Calculated properties

1. CsMoOBr3F2 (P-1), (100) surface: r²SCAN+rVV10 surface energy σ 0.14 J/m^2
2. LiMgBS3 (Cc): HSEsol net magnetization 0.00 μB/atom
3. GaAlGeSiAs2 (P3m1): TASK TASK-calculated energy separation between the lowest direct gap and the fundamental gap 0.20 eV
4. Ti3Ni20P6 (R3m): DFT (r2SCAN) V/N 11.5 Å^3/atom
5. Li3MgSi4 (P41): r²SCAN, from the optical spectrum Drude plasma energy ħω_p 2.88 eV
6. cubic BiBaO3 (Pm-3m, #221): r²SCAN, for the best-conducting or the mean polarisation photon energy at which the imaginary part of the interband dielectric function reaches 1 (highest-conductivity polarization or polarization average) 2.73 eV, lowest plasmon energy (best-conducting or mean polarization) 1.80 eV
7. Bi2GaAsTe6 (P3m1): r²SCAN+rVV10 D_calc 6.76 g cm⁻³, energy relative to competing phases 51 meV per atom, cohesive energy Ec 2.81 eV atom⁻¹
8. orthorhombic VNbLi2S4 (Pmma, #51): an independent-particle absorption spectrum (r²SCAN+rVV10, shifted to HSE06's gap) theoretical maximum solar cell efficiency for a film 30 nm thick 17.0 %, calculated offset of the absorption edge above Eg 0.28 eV, 589 nm birefringence 1.548, index of refraction at 589 nm 3.76